{"formula": "platinum dialuminide", "sg": "Fm-3m", "case": "one Cl atom captured by the Al monovacancy", "xc": "RPBE on rescaled r2SCAN geometries", "remark": "not checked against measurements; the lowest interstitial has a host atom off its site, which may take a high barrier to reach; in the undisturbed crystal it would dissolve less, bind to vacancies much more strongly and perhaps move faster", "base-10 logarithm of the number of vacancies per host atom needed to bind half of the chlorine atoms at 100 °C": -8.1, "base-10 logarithm of the number of vacancies per host atom needed to bind half of the chlorine atoms at 400 °C": -4.3, "base-10 logarithm of the number of vacancies per host atom needed to bind half of the chlorine atoms at 800 °C": -2.6}
{"formula": "AlTiN2", "sg": "I4_1/amd", "case": "one Cl atom captured by the N monovacancy", "xc": "DFT (r2SCAN)", "remark": "not checked against measurements; the small cell strains the interstitial, raising its energy", "base-10 logarithm of the number of vacancies per host atom needed to bind half of the chlorine atoms at 100 °C": -86.6, "base-10 logarithm of the number of vacancies per host atom needed to bind half of the chlorine atoms at 400 °C": -47.9, "base-10 logarithm of the number of vacancies per host atom needed to bind half of the chlorine atoms at 800 °C": -29.9}